We ran GGA-PBEsol on FeCo2Al3 [P4/mmm] and found that its a-axis length is 2.826 angstrom, its unit-cell edge length c is 8.499 angstrom, its mass density is 6.228 g/cm3, its mean distance to the closest neighbouring atom is 2.443 angstrom and its shortest nearest-neighbor distance is 2.443 angstrom. When the neutral point defect Y_Ir in Y2IrIn [P4/mmm] (32-atom supercell, referenced to the pure elements) is calculated with r2SCAN+SOC (remark: doubtful: it includes the strain energy of another functional's geometry), the formation energy is 2.60 eV. We ran GGA-PBEsol on a (110) slab of MnFe2Ni3 [Amm2] (3.7 Å thick film) and found that its total magnetic moment per atom is 1.92 Bohr magnetons per atom. We ran PBEsol+D3(BJ) on Si2Sb2Te3S3 [P1] (remark: doubtful: it includes the strain energy of another functional's geometry) and found that its E_form is -0.26 eV/atom. We ran r²SCAN on the point defect Re_Ga in delafossite CuGaO2 [R-3m] (with 14.3% rhenium) and found that its a-axis length is 3.007 angstrom, its unit-cell edge length c is 17.13 angstrom, its average bond length at the dopant site (6 nearest neighbors) is 2.066 angstrom and its volume change per atom is 2.696 %. We ran r2SCAN+D3(BJ) on AlGaTe2 [Cm] and found that its mean atomic volume is 30.9 Å^3/atom. When a neutral Sr vacancy in SrB2PbO6 [R-3] (40-atom cell, from the pure elements) is calculated with vdW-DF-cx (remark: doubtful: it includes the strain energy of another functional's geometry), the formation energy is 10.90 eV. When Nb4V2Mo3 [P-3m1] is calculated with r²SCAN, the mean atomic volume is 16.1 Å^3/atom. We ran GGA-PBEsol on the point defect In_Sn (site 1 of 3) in Sr2Cu3ZnSn4 [C222] (sublattice concentration 1/12) and found that its energy of substitution is 0.19 eV. We ran r²SCAN on La2TeH4 [R-3m] and found that its E_form is -1.03 eV/atom. When a (010) slab of InSn5 [Cmmm] (21.6 Å thick film) is calculated with PET-OMat-S (machine-learned potential), the surface energy is 0.28 J/m2. When the (11-20) surface of CdZn4S2Se3 [R3m] (7.9 Å film) is calculated with DFT-LDA, the valence band maximum below the vacuum level is 5.90 eV. When the neutral point defect O_i in BaLaPd2As2 [P-3m1] (24-atom supercell) is calculated with TPSS, the DOS within ~0.4 eV of E_F is 0.313 states/eV per atom. We ran HSEsol+SOC on a (100) slab of BaAl2S4 [I422] (3.8 Å thick film) and found that its calculated E_gap is 3.98 eV. As measured, bulk BaAl2S4 (cubic, Pa-3) has a band gap of 4.1 eV. We ran GGA-PBEsol on Fr2Ni3Te4 [Fmmm] and found that its bulk elastic modulus is 19 GPa. When the neutral point defect V_La in La2Zn5Al3 [P-4m2] (40-atom supercell, referenced to the pure elements) is calculated with HSE (remark: doubtful: it includes the strain energy of another functional's geometry), the formation energy is 4.39 eV.